DFT results

formula & symmetry & method & result \\
\hline
Al3NbTi4 & P4/mmm & DFT (r2SCAN) & B0 128 GPa \\
K3NpS6Sn2 & C2/m & r2SCAN+rVV10 & mean Bader charge on potassium atoms 0.80 e; mean Bader charge on neptunium atoms 2.00 e; mean Bader charge on tin atoms 1.20 e; mean Bader charge on sulfur atoms -1.13 e \\